According to DFT-r2SCAN, ordered Zn-for-Ru substitution (1 per 16 Ru sites) in elemental ruthenium (Ru) in #194 (P-6m2 Ru15Zn cell, zero net charge, [0001] tensile loading, transverse and shear stresses relaxed) (remark: run without spin, though a magnetic state lies lower at the highest stress) has a stored elastic energy at 15% elongation of 282.7 meV/atom and a stored elastic energy at 17.5% elongation of 343.6 meV/atom.
At the transition-state theory on HSE06-D3(BJ)//r²SCAN+rVV10 level, the reaction O-Sn(NMe2)3* + O3 → O-Sn(NMe2)2(NMeCH2-OOOH)* (oxidant's insertion; following O-H* + Sn(NMe2)4 → O-Sn(NMe2)3* + HNMe2; the grafted Sn is bonded to one O and one OH of the surface) on hydroxylated rutile SnO2 (110) surface with terminal and bridging OH densities of 4.7 and 4.7 nm⁻² respectively (lateral cell area of 1.29 nm²) (remark: not checked against measurements; its electronic state is in doubt; one determinant describes ozone poorly; sensitive to the slab's thickness; the starting surface has a lower form) shows a log10[k(100 °C)/s⁻¹], starting from an intermediate of 6.6, a log10[k(200 °C)/s⁻¹], starting from an intermediate of 7.6, a log10[k(300 °C)/s⁻¹], starting from an intermediate of 8.3 and a log10[k(400 °C)/s⁻¹], starting from an intermediate of 8.7.
At the PBEsol on HSE06 geometries level, Mn replacing Hf in hafnon (hafnium(IV) silicate) (charge +2, spin 5/2, about Cs symmetry, nucleus: O with 1 Si at 1.63 Å and 2 Hf at 2.14 to 2.24 Å, 5.12 Å from the atom with the most spin, mean of 2 alike) shows an isotropic ¹⁷O HFCC of -1.61 MHz, an A_dip(¹⁷O) (A∥ = A_iso + 2A_dip) of -2.65 MHz, a nuclear quadrupole coupling constant of ¹⁷O of -2.06 MHz and an integrated spin magnetization in the atom's Voronoi volume of 0.081 electrons.
At the optB88-vdW//rev-vdW-DF2 level, bond scission in adsorbed SiI2OCH(CH3)2 yielding SiIOCH(CH3)2* + I* on the Si/Ti-terminated (131) plane of the C54 polymorph of TiSi2 (Miller indices for a < b < c) (remark: not checked against measurements) shows a reaction energy relative to isolated adsorbed species, without coadsorbate interactions of -1.07 eV.
According to r²SCAN on HSE06 geometries, C replacing O next to Ga replacing Hf in ordered Hf0.5Zr0.5O2 in #7 (polar orthorhombic phase, Hf and Zr in alternate (001) planes, charge 0, spin 1/2, on the O site with 2 Hf and 1 Zr at a mean 2.11 Å, about C1 symmetry, nucleus: Zr with 7 O at 2.03 to 2.83 Å and 1 C at 2.31 Å, 2.31 Å from the atom with the most spin) (remark: this charge is never the stable one; the isotropic part lacks core polarization; in a test radical the isotropic part was over 25% off the all-electron value) has a ⁹¹Zr dipolar hyperfine term T (A∥ = a_iso + 2T) of -0.57 MHz.
According to one-shot HSE06 on r²SCAN+rVV10 orbitals and geometries, an unsupported (-111) nanosheet comprising 6 cationic layers of m-ZrO2 (P21/c) (H2O coverage of 2 per face, 2 Al in place of Zr and 1 missing O per 44 Å² cell, dopants in the second cation plane from the surface) (remark: the same calculation in r2SCAN+rVV10 missed its lab check) has a segregation energy E_seg relative to the slab centre (negative = favourable) of -0.349 eV per Al.
According to DFT-HSE06, a Ge dangling bond (backed by three O) with added OH near the interface of GeO2 on Ge(001) (z = 3.6 Å into amorphous GeO2, with z = 0 at interface 2) (remark: one site in one model; a nearby site is lower; a lower state of another sort isn't counted; the site was built around H, so may be tight; a lower structure may be missing; not checked against measurements) has an OH binding energy (positive = bound) vs. the free radical, charge state 0 before and after of 4.29 eV and a binding energy (positive if bound) relative to a free OH radical, Fermi level at mid-gap of Ge of 4.29 eV.
According to ωB97M-V/SMD//B3LYP-D4, the first activated complex formed when an aqueous OH⁻ ion breaks the silicon–germanium bond of the SiGe model compound Si(OH)F2-GeH3 (3 further explicit waters, etchant at 1 mol/L, associative path; at this point: Si-O forms and 2 H transfers) has a Wiberg bond index of the Si–Ge bond to the leaving group of 0.90, an intrinsic atomic orbital partial charge on the central silicon atom of 1.63 e, a partial charge on the leaving germanium from intrinsic atomic orbital analysis of 0.14 e and a Wiberg bond order of the Si–O bond being formed of 0.21.
At the DFT-PBEsol level, sulfur solute at the Σ9 (114)[1-10] coincidence-site-lattice symmetric tilt boundary in bcc tungsten (0.85 nm² per solute atom) (remark: only its sign in r2SCAN was checked against measurements) shows a Rice-Wang ΔW_sep per solute, most favorable free-surface site on either side of the fracture (< 0 embrittling) of -2.30 eV.
At the RPBE level, Ta substituting for Al at the RuAl(110)/Ti-terminated TiN(111) coincidence interface (areal solute density 1/1.64 nm⁻², commensurate 13:21 surface cells, θ = 11.3°, ε(TiN) = 1.7%, -1.2%) (remark: not checked against measurements; an idealized interface, with no sites tried inside the TiN) shows a minimum segregation energy over all sites, relative to a substitutional site in bulk RuAl (negative if bound) of 0.03 eV.
At the r²SCAN molecular dynamics level, one impact of a neutral 50 eV Ar atom on HfO2(-111) (monoclinic, clean surface) (incident 30° off normal, on a line 1.97 Å from O 1.0 Å below the top and 0.48 Å from Hf 1.5 Å below the top, slab at 0 K, depth measured down from the highest host atom, negative above it) (remark: one trajectory, not a mean) shows an increase in potential energy at t = 0.8 fs of -0.02 eV, an increase in potential energy at t = 5 fs of -0.02 eV, an increase in potential energy at t = 9.2 fs of 0.02 eV, an increase in potential energy at t = 13.4 fs of 0.23 eV, an increase in potential energy at t = 17.6 fs of 1.05 eV and an increase in potential energy at t = 21.9 fs of 5.60 eV.
According to PBEsol on HSE06 geometries, Si replacing Al next to an Al monovacancy in 2H-aluminium nitride (charge 0, spin 1, about C1 symmetry, nucleus: Al with 4 N at 1.87 to 1.89 Å, 1.89 Å from the atom with the most spin) has a ²⁷Al CQ of 3.25 MHz and an integrated spin magnetization in the atom's Voronoi volume of 0.005 electrons.
At the r²SCAN on r²SCAN+rVV10 geometries level, the reaction La-O + NH3 → La-NH2 + H-O of one molecule with one La-O bond in amorphous La2Hf2O7 (at one 2.57 Å bond picked as typical, with the attacked La bonded to 6 O, and the leaving O to 4 La at angles of 97°, 98° and 146° to the bond) (remark: barely checked against measurements; a learned potential made the glass; other bonds change too; probably about 0.2 eV too low, to judge by coupled cluster on molecules; the search is unsure in glasses with a metal; the attacked bond doesn't fully break; a higher saddle may lie on the way) shows a transition-state energy relative to the gas-phase molecule and pristine glass of 2.01 eV.
According to r²SCAN+rVV10, a parallel-plate capacitor of wurtzite-type Al0.67Sc0.33N(0001) with both Pt(111) plates grounded (8 cation planes thick, ordered alloy with zigzag chains of the rarer cation, fcc Pt strained to fit the film, abrupt single-domain model, polarized from bottom to top, with one N moved from the film's outermost layer into the electrode at the bottom interface, one per 55 Å², neutral cell, planes counted from the interface that the polarization points away from) (remark: not checked against measurements; an electrode reconstructed) has a cation–anion polar displacement along the film normal in cation plane 7 of 0.51 angstrom and a cation–anion polar displacement along the film normal in cation plane 8 of 0.56 angstrom.
At the DFT (LDA) level, Al2Se2Te quintuple layer of α-In2Se3 type (Te-Al-Se-Al-Se from the top) (relative to the polar form with its fourfold metal at the bottom, polarity-reversed form, own relaxed lattice) (remark: not checked against measurements; the gap closes away from the polar form, so it's sensitive to the k-mesh) shows a relative energy with respect to the polar structure of 81.70 meV per 5-atom cell.
At the rev-vdW-DF2 with spin-orbit coupling level, SnSSe(Se-Sn-S)/SnS2 in AbC BcA stacking, SnSSe on top and its atoms listed from the bottom (stacking order: bottom → top, anions: uppercase, in-plane lattices: strained to match) (remark: not checked against measurements) shows a Γ-point valence band edge referenced to the upper vacuum level of -6.246 eV, a fraction of the VBM state localized on layer 1 from the bottom of 0.00 %, a fraction of the VBM state localized on layer 2 from the bottom of 100 %, a conduction band minimum at M relative to the top vacuum level of -5.939 eV, a projected weight of the lowest-energy conduction band state on layer 1 from the bottom of 73 % and a projected weight of the lowest-energy conduction band state on layer 2 from the bottom of 27 %.
According to DFT-HSE06, interstitial oxygen near the interfaces of a Hf0.5Zr0.5O2/SiO2 bilayer dielectric on Si(001) (2.8 Å into the amorphous Hf0.5Zr0.5O2 from interface 2, the first interface of SiO2 with Hf0.5Zr0.5O2, bonded to 2 Hf + 1 Zr at charge -2) (remark: one site in one model; the defect moves or rebonds away from this site) has a M_tot (spin) for charge state -2 of 0.00 Bohr magnetons, a minimum bond length at the O atom (O–Hf bond), charge state -2 of 1.993 angstrom and an IAO charge of the O atom, charge state -2 of -0.77 e.
At the optB88-vdW//rev-vdW-DF2 level, the reaction Mo(CH2CHCH2)Cp(CO)2* → Mo(CH2CHCH)Cp(CO)2* + H* on Mo(110) precovered with 11.4 O per nm² (lateral cell area: 1.75 nm²) (remark: the same calculation in rev-vdW-DF2 missed its lab check on clean surfaces' barriers; the layer rearranges into a higher form than its reference, and a lower one may exist; the layer has a lower arrangement that the search missed) shows an intrinsic activation energy of the surface step, from the adsorbed reactant of 0.34 eV.
According to r²SCAN+rVV10, GeH4 adsorbed on GaN(0001) with OH on 3/4 of the top Ga atoms and H2O on the remaining 1/4 (intact molecule, surface coverage 0.95 nm^-2) (remark: the slab has an unscreened polarization field; the surface is metastable, as it has a lower form) has a Bader charge on the adsorbate (net, positive for electron loss) of 0.01 e and a vacuum level shift ΔE_vac due to adsorption of 0.06 eV.
According to DFT-r2SCAN, diffusion of interstitial Pd in elemental tantalum (Ta) in #136 (remark: not checked against measurements; activation energies built on it missed their lab check) has a barrier to long-range 3D migration of 1.23 eV.
According to r²SCAN+rVV10, one H2O molecule in amorphous GeO2 (at one cell's lowest site, centred 2.51 Å from the nearest atom of the undisturbed glass, closest contact H to O 1.62 Å, at rest) (remark: a learned potential made the glass) has a highest harmonic frequency of the guest (host atoms fixed) of 3770 1/cm, an ω_harm of the guest (2nd highest mode, fixed host) of 3140 1/cm, a rigid-host harmonic frequency ω of guest mode 3 (in descending order of frequency) of 1610 1/cm, a 4th highest harmonic eigenfrequency of the guest with the glass immobilised of 840 1/cm, a 5th highest harmonic eigenfrequency of the guest with the glass immobilised of 710 1/cm and a 6th highest harmonic eigenfrequency of the guest with the glass immobilised of 420 1/cm.
At the RPBE level, copper diffusion along the Σ5 (210)[001] symmetric tilt grain boundary in fcc rhodium (remark: the same calculation in r2SCAN missed its lab check) shows an activation energy for migration of the Cu–vacancy pair on Rh sites along [001] of 1.00 eV, an activation energy for migration of the Cu–vacancy pair on Rh sites along [1-20] of 1.29 eV, a Cu interstitial(cy) migration barrier along [001] of 1.20 eV and a Cu interstitial(cy) migration barrier along [1-20] of 1.58 eV.
At the HSE06-D3(BJ)//r²SCAN+rVV10 level, the etch step (*Ge)(*GeH)GeF2 + F2(g) → (*GeH)GeF3 + *GeF (F2 breaking the Ge-Ge back bond; once the site has reacted with 1 HF) on Ge(110), with one H on each top Ge atom (1.36 nm² cell) (remark: its k-points omit Γ, so the gap may be too wide) shows a theoretical electronic band gap of the thin slab prior to the step, with surface states included of 2.40 eV, a slab valence band maximum (VBM) including surface states, relative to vacuum, before reaction of -5.42 eV, a vacuum-referenced lowest unoccupied eigenvalue of the slab prior to the step of -3.01 eV, a theoretical E_LUMO − E_HOMO of the reacted thin slab (surface states counted, any gas product removed) of 2.45 eV, a top of the slab's occupied states relative to vacuum at the end of the step, with any evolved gas removed of -6.10 eV and a position of the slab's lowest empty electronic level after the step and loss of any gaseous product (vacuum level set to zero) of -3.65 eV.
According to ωB97M-V/SMD//B3LYP-D4, the cleavage of the Si–Si bond in the Si cluster model SiF3-SiH(SiH3)2 by aqueous OH⁻ (extra explicit waters: 3, etchant: 1 M, mechanism: associative) (remark: this method missed its lab check; the change with temperature is unreliable) has a Gibbs free energy of activation ΔG‡ at 80 °C for the greatest climb from the reactants or any previously reached minimum of 54.4 kJ mol⁻¹ and a log10 of the Eyring rate constant per bond (s⁻¹) at 80 °C and 1 M etchant of 4.8.
According to DFT-r2SCAN, an In atom (with a share of the trapped electrons; neighbours O at 2.11, 2.27 and 2.28 Å; nearest metal In at 2.94 Å; 2.64 Å from the defect) at an O vacancy holding one H (charge -1; as H on metal; the missing O was bonded to 2 In and 2 Zn; nearest metals Zn at 1.7 Å, In at 2.2 Å, Zn at 2.3 Å, In at 2.6 Å and Zn at 3.7 Å) in amorphous indium gallium zinc oxide with an atomic ratio of In:Ga:Zn = 3:1:1 (remark: not checked against measurements; a learned potential made the glass; it may ionize in a larger cell; metals trap two of the electrons, and in HSE06 such forms are almost never as stable as charge +1; without the cell's charged background, about 0.2 eV higher per unit of positive charge; with the core hole its sign may differ) has an In 1s binding energy shift in the initial-state approximation, relative to the In mean in the pristine film of 0.51 eV and an In 1s BE shift (initial state only, same atom, defective minus pristine) of 0.36 eV.
At the r²SCAN+rVV10 level, the reaction N2H4 → NHNH2* + H* (dissociative adsorption) on clean Re(0001) (lateral cell area of 1.05 nm²) (remark: not checked against measurements) shows an E_ads before reaction (negative = bound) of -1.74 eV and a reaction energy from separated reactants to product of -2.94 eV.
According to LAK on r²SCAN geometries, the F-43m ZnSe host with sodium incorporated at 3.12% of the zinc lattice positions (6.9×10²⁰ cm⁻³) (periodically repeated neutral dopants, lattice constants fixed at the undoped r2SCAN values, no SOC) (remark: not checked against measurements) has a Fermi level depth below the valence band maximum (undoped host, rigid-band approximation, same hole concentration) of 0.141 eV and a DOS(EF) of the pristine host under equivalent rigid-band hole doping of 7.4e+21 per eV per cm³.
According to DFT-r2SCAN, an In atom (bonded to 6 O at 2.13 to 2.32 Å) in amorphous indium gallium zinc oxide with an atomic ratio of In:Ga:Zn = 3:2:1 (sample 8, generated by quenching, no defect introduced) (remark: such values missed their lab check, which had only other elements; a learned potential made the glass) has a nuclear quadrupole interaction constant C_Q(¹¹⁵In) of 192 MHz and an EFG asymmetry parameter η of 0.39.
According to HSE06-D3(BJ)//r²SCAN+rVV10, the reaction O-H* + SnMe(NMe2)3 → O-SnMe(NMe2)2* + HNMe2 (first ligand exchange) on hydroxylated β-Ga2O3(010), with 5.8 terminal OH and 5.8 bridging OH per nm² (1.37 nm² cell) (remark: r2SCAN+rVV10 missed its lab check on barriers; a barrierless path may exist; the path ends above the lowest product, and the step's own rise may be far lower) has a ΔE‡_overall, largest rise from any state to a subsequent one, desorption step included of 0.97 eV.
At the r²SCAN+rVV10 level, the reaction O-AlMe(OiPr)* + H2O → O-Al(OH)(OiPr)* + CH4 (co-reactant's ligand exchange; following O-H* + AlMe2(OiPr) → O-AlMe(OiPr)* + CH4; the grafted Al is bonded to one O and one OH of the surface) on amorphous Ta2O5 with a surface OH concentration of 4.7 per nm² (lateral cell area of 1.27 nm²) (remark: one patch of a glass that a learned potential made) shows a ΔZPE‡ (transition state minus adsorbed state) of -0.11 eV, a change in the transition-state energy on including ZPE, versus separated reactants of -0.01 eV, a zero-point energy correction to the adsorption energy before reaction of 0.10 eV and a ZPE correction to the reaction energy, separated reactants → separated products of 0.04 eV.
According to r²SCAN+rVV10//rev-vdW-DF2, SiH3SiHSiH3 on NiSi(111) (Ni/Si termination) precovered by 1-dimethylamino-2-propoxide at 1.9 per nm² (1.54 nm² cell, dmap: 1-dimethylamino-2-propoxide) (remark: the same calculation in rev-vdW-DF2 missed its lab check on clean surfaces; the layer has a lower arrangement that the search missed) has a formation energy referenced to gas-phase SiH4 and H2 of -0.95 eV.
At the DFT-r2SCAN level, Mo at the Rh(111)/3C-SiC(111) coincidence interface with Si-terminated SiC (areal solute density 1/0.75 nm⁻², commensurate 4:3 surface cells, θ = 30°, ε(SiC) = 0.7%, 0.7%) (remark: not checked against measurements; an idealized interface, with no sites tried inside the SiC; the conductor would break within itself first) shows an E_seg^FS, solute from a bulk substitutional site in Rh to the Rh fracture surface (negative = binding) of -0.35 eV.